Calculated properties

| compound | space group | method | formation energy [eV per atom] | experiment |
|---|---|---|---|---|
| Ag2FeO4 | Fd-3m | r²SCAN+rVV10 | -0.66 | - |
| Ag1 H2 Li1 O2 | C2 | hybrid DFT (HSE06) | -1.07 | - |
| As2 Cs2 Fe1 | Ibam | DFT (r2SCAN) | -0.43 | - |
| K2 Si1 Sn1 Te4 | I-42m | r²SCAN+rVV10 | -0.64 | - |
| Ba3Ge4C2 | Ibam | r²SCAN+rVV10 | -0.48 | - |
| yttrium monoaluminate (YAlO3) | I4/mcm | DFT (r2SCAN) | -3.59 | YAlO3 (perovskite, Pnma): formation enthalpy -1813.4 kJ/mol (298 K) |
| I2 Nb1 Se2 | P-1 | DFT-PBE | -0.59 | - |
| double perovskite Cs2TlAgBr6 | - | DFT (r2SCAN) | -1.22 | - |
| magnesium monosulfide (MgS) | Pm-3n | DFT (r2SCAN) | -1.56 | MgS (Fm-3m): formation enthalpy -346 kJ/mol (298.15 K) |
| Cl1 Fe1 H1 O1 | Cmc21 | r²SCAN+U+rVV10 | -1.26 | - |
| LiRhB | Fddd | DFT (r2SCAN) | -0.44 | - |
| Ca1 Lu2 O4 | R-3m | DFT (r2SCAN) | -3.61 | - |
| CsLuZn3Se5 | R3m | DFT (r2SCAN) | -1.27 | - |
| Br1 H3 N1 | Cm | rev-vdW-DF2 | -0.30 | N2H5Br(HBr) (solid): formation enthalpy -64.8 kcal/mol (298 K) |
| bismuth nickel oxide (BiNiO3) | Pm | r²SCAN+U | -1.18 | - |
| Hf3 Lu4 O12 | P-1 | hybrid DFT (HSE06) | -3.68 | - |
| Cs2LiI3 | Cmcm | r²SCAN+rVV10 | -1.66 | - |
| Ba2 S4 Se1 V1 | P-1 | r²SCAN+rVV10 | -1.69 | - |
| Ag2 Cs1 Se2 Tl1 | P4mm | r²SCAN+rVV10 | -0.57 | - |
| Ba1 H1 Mg1 P1 | P4/nmm | DFT (r2SCAN) | -0.97 | - |
| Pa1 Pt3 | Pm-3m | DFT-PBE | -0.87 | - |
| Ba1 F4 La1 | P4/mmm | DFT (r2SCAN) | -4.00 | - |
| Y(OH)Se·2H2O | Amm2 | r²SCAN+rVV10 | -1.48 | - |
| Bi1 Cd1 Cl1 S2 | Pnma | DFT (r2SCAN) | -0.81 | - |
| Ca1 La1 N2 Ni1 | Cmcm | DFT (r2SCAN) | -0.94 | - |
| Cs1 F6 Na1 Th1 | P-3 | DFT (r2SCAN) | -3.86 | - |
| TeO3 | P6322 | r²SCAN+rVV10 | -0.95 | TeO3 (R-3c): formation enthalpy -352 kJ/mol |
| dirubidium chromium tetrachloride (Rb2CrCl4) | I4/mmm | r²SCAN+rVV10 | -1.94 | - |
| Hg3 I2 Te2 | I213 | r²SCAN+D4 | -0.30 | - |
| ScCu4B | R3m | DFT (r2SCAN) | -0.07 | - |
| Ti3W2O11Cl2 | P21 | r²SCAN+rVV10 | -2.67 | - |
| K3LiSb4O12 | R3 | DFT (r2SCAN) | -1.78 | - |